| Formula | System | Method | Remark | Reverse barrier referenced to the products adsorbed separately [eV] |
|---|---|---|---|---|
| step H₂O* + F* → HF* + OH* on Ir(211) with a preadsorbed F coverage of 12.8 nm⁻² | cell cross-section 1.09 nm^2 | RPBE//rev-vdW-DF2 | the layer rearranges into a higher form than its reference, and a lower one may exist; an adsorbed state may be short-lived; the top lies below the separated reactants or products | -0.40 |
| splitting of surface-bound WOF into adsorbed WF and one oxygen adatom on the silicon-terminated (112) face of tetragonal WSi₂ precovered with 9.6 fluorine atoms per square nanometer | cell cross-section 1.24 nm^2 | rev-vdW-DF2 | this method missed its lab check on clean surfaces' barriers; the surface itself rearranges; the barrier may be too high, as the path starts above the reactants' lowest state; may include a further rebuilding of the surface | 1.50 |